Simulation summary

Compound & Space group & Case & Method & Volume [Å³ per atom] \\
\hline
MoSeTe & #164 & (0001) in-plane biaxial strain of -3.6% & optB88-vdW & 23.2 \\